DFT results

Q: What does r²SCAN give for Er₄PdGa₁₂ in Im3̄m?
A: The formation enthalpy is -0.64 eV per atom.